Compound & Symmetry & Functional & Result \\
\hline
monoclinic Ba$_{2}$ZnF$_{6}$ & P2$_{1}$/c, no. 14 & r2SCAN meta-GGA & elastic constant C$_{44}$ 23.6 GPa; elastic constant C$_{55}$ 18.4 GPa; elastic constant C$_{66}$ 24.7 GPa; elastic constant C$_{15}$ 3.6 GPa; elastic constant C$_{25}$ -2.0 GPa; elastic constant C$_{35}$ 11.1 GPa \\
monoclinic Ba$_{2}$Ir$_{3}$O$_{10}$ & C2/m, no. 12 & r2SCAN meta-GGA & elastic constant C$_{44}$ 66.3 GPa; elastic constant C$_{55}$ 52.5 GPa; elastic constant C$_{66}$ 70.8 GPa; elastic constant C$_{15}$ -2.2 GPa; elastic constant C$_{25}$ 4.8 GPa; elastic constant C$_{35}$ 16.9 GPa \\
orthorhombic CaTiS$_{3}$ (calcium titanium sulfide) & Pnma, no. 62 & r2SCAN meta-GGA & elastic constant C$_{11}$ 159 GPa; elastic constant C$_{12}$ 45.6 GPa; elastic constant C$_{13}$ 61.3 GPa; elastic constant C$_{22}$ 164 GPa; elastic constant C$_{23}$ 42.4 GPa; elastic constant C$_{33}$ 118 GPa \\
Ba3Ge2B6O16 & P-1 & r2SCAN meta-GGA & elastic constant C$_{44}$ 38.4 GPa; elastic constant C$_{55}$ 60.7 GPa; elastic constant C$_{66}$ 31.7 GPa; elastic constant C$_{14}$ -3.9 GPa; elastic constant C$_{15}$ 2.7 GPa; elastic constant C$_{16}$ -1.1 GPa \\
tetragonal Ni$_{5}$InGa$_{2}$ & I4/mmm, no. 139 & r2SCAN meta-GGA & elastic constant C$_{11}$ 247 GPa; elastic constant C$_{12}$ 106 GPa; elastic constant C$_{13}$ 168 GPa; elastic constant C$_{33}$ 187 GPa; elastic constant C$_{44}$ 96.6 GPa; elastic constant C$_{66}$ 58.0 GPa \\
monoclinic KHgSbS$_{3}$ & C2/c, no. 15 & r2SCAN+rVV10 & elastic constant C$_{11}$ 35.6 GPa; elastic constant C$_{12}$ 21.5 GPa; elastic constant C$_{13}$ 16.9 GPa; elastic constant C$_{22}$ 28.0 GPa; elastic constant C$_{23}$ 8.6 GPa; elastic constant C$_{33}$ 45.5 GPa \\
KCdCl3 & Pnma & r2SCAN+rVV10 & elastic constant C$_{11}$ 32.8 GPa; elastic constant C$_{12}$ 21.7 GPa; elastic constant C$_{13}$ 20.3 GPa; elastic constant C$_{22}$ 52.4 GPa; elastic constant C$_{23}$ 19.6 GPa; elastic constant C$_{33}$ 43.0 GPa \\
monoclinic Ca$_{2}$Ru$_{2}$Ga$_{3}$ & C2/m, no. 12 & r2SCAN meta-GGA & elastic constant C$_{44}$ 86.3 GPa; elastic constant C$_{55}$ 37.6 GPa; elastic constant C$_{66}$ 28.7 GPa; elastic constant C$_{15}$ -6.3 GPa; elastic constant C$_{25}$ 22.8 GPa; elastic constant C$_{35}$ 26.6 GPa \\
monoclinic SrFe$_{3}$O(PO$_{4}$)$_{3}$ & P2$_{1}$/m, no. 11 & r2SCAN+U & elastic constant C$_{46}$ -1.1 GPa \\
Sc2PdAl8 & P4/mmm & r2SCAN meta-GGA & elastic constant C$_{11}$ 206 GPa; elastic constant C$_{12}$ 29.6 GPa; elastic constant C$_{13}$ 58.9 GPa; elastic constant C$_{33}$ 189 GPa; elastic constant C$_{44}$ 73.8 GPa; elastic constant C$_{66}$ 56.5 GPa \\
tetragonal Rh$_{4}$CuZn$_{3}$ & I4/mmm, no. 139 & r2SCAN meta-GGA & elastic constant C$_{11}$ 327 GPa; elastic constant C$_{12}$ 94.3 GPa; elastic constant C$_{13}$ 174 GPa; elastic constant C$_{33}$ 247 GPa; elastic constant C$_{44}$ 118 GPa; elastic constant C$_{66}$ 39.1 GPa \\
ScVFe & Imma & r2SCAN meta-GGA & elastic constant C$_{11}$ 187 GPa; elastic constant C$_{12}$ 43.2 GPa; elastic constant C$_{13}$ 72.1 GPa; elastic constant C$_{22}$ 220 GPa; elastic constant C$_{23}$ 61.0 GPa; elastic constant C$_{33}$ 143 GPa \\
monoclinic Ba$_{3}$IrC$_{4}$ & C2/m, no. 12 & r2SCAN meta-GGA & elastic constant C$_{46}$ 8.9 GPa \\
Co2Ni2Ga & R-3m & r2SCAN meta-GGA & elastic constant C$_{11}$ 341 GPa; elastic constant C$_{12}$ 142 GPa; elastic constant C$_{13}$ 89.7 GPa; elastic constant C$_{33}$ 358 GPa; elastic constant C$_{44}$ 60.5 GPa; elastic constant C$_{14}$ -57.0 GPa \\
Sr5Ca2 & C2/c & r2SCAN meta-GGA & elastic constant C$_{44}$ 6.1 GPa; elastic constant C$_{55}$ 11.4 GPa; elastic constant C$_{66}$ 6.2 GPa; elastic constant C$_{15}$ 2.4 GPa; elastic constant C$_{25}$ -5.6 GPa; elastic constant C$_{35}$ 1.8 GPa \\
double perovskite LiNd$_{2}$IrO$_{6}$ & - & r2SCAN meta-GGA & elastic constant C$_{44}$ 85.8 GPa; elastic constant C$_{55}$ 59.1 GPa; elastic constant C$_{66}$ 65.4 GPa; elastic constant C$_{15}$ 12.7 GPa; elastic constant C$_{25}$ -4.6 GPa; elastic constant C$_{35}$ -4.3 GPa \\
orthorhombic LiSbO$_{3}$ (lithium metaantimonate) & Pnna, no. 52 & r2SCAN meta-GGA & elastic constant C$_{44}$ 87.6 GPa; elastic constant C$_{55}$ 80.1 GPa; elastic constant C$_{66}$ 49.2 GPa \\
triclinic LaY$_{3}$Mo$_{4}$O$_{14}$ & P$\bar{1}$, no. 2 & r2SCAN+U & elastic constant C$_{24}$ -2.9 GPa; elastic constant C$_{25}$ -0.4 GPa; elastic constant C$_{26}$ 0.8 GPa; elastic constant C$_{34}$ 4.9 GPa; elastic constant C$_{35}$ 4.4 GPa; elastic constant C$_{36}$ 3.0 GPa \\
monoclinic CsBeCl$_{3}$ & C2/m, no. 12 & r2SCAN+rVV10 & elastic constant C$_{11}$ 23.2 GPa; elastic constant C$_{12}$ 12.6 GPa; elastic constant C$_{13}$ 9.8 GPa; elastic constant C$_{22}$ 30.9 GPa; elastic constant C$_{23}$ 14.5 GPa; elastic constant C$_{33}$ 23.1 GPa \\
tetragonal NiPd$_{2}$Pt$_{2}$ & I4/mmm, no. 139 & r2SCAN meta-GGA & elastic constant C$_{11}$ 366 GPa; elastic constant C$_{12}$ 122 GPa; elastic constant C$_{13}$ 181 GPa; elastic constant C$_{33}$ 278 GPa; elastic constant C$_{44}$ 99.4 GPa; elastic constant C$_{66}$ 61.4 GPa \\
triclinic Cr$_{2}$Ti$_{3}$Sb(PO$_{4}$)$_{6}$ & P1, no. 1 & r2SCAN+U & elastic constant C$_{45}$ -4.0 GPa; elastic constant C$_{46}$ -2.4 GPa; elastic constant C$_{56}$ -3.3 GPa \\
Rb2Gd4Cu4S9 & C2/m & r2SCAN meta-GGA & elastic constant C$_{11}$ 94.9 GPa; elastic constant C$_{12}$ 41.5 GPa; elastic constant C$_{13}$ 35.7 GPa; elastic constant C$_{22}$ 123 GPa; elastic constant C$_{23}$ 22.3 GPa; elastic constant C$_{33}$ 105 GPa \\
orthorhombic ScRhGa$_{2}$ & Cmcm, no. 63 & r2SCAN meta-GGA & elastic constant C$_{44}$ 57.9 GPa; elastic constant C$_{55}$ 72.4 GPa; elastic constant C$_{66}$ 4.3 GPa \\
orthorhombic TiWB & Cmcm, no. 63 & r2SCAN meta-GGA & elastic constant C$_{11}$ 424 GPa; elastic constant C$_{12}$ 163 GPa; elastic constant C$_{13}$ 123 GPa; elastic constant C$_{22}$ 493 GPa; elastic constant C$_{23}$ 127 GPa; elastic constant C$_{33}$ 523 GPa \\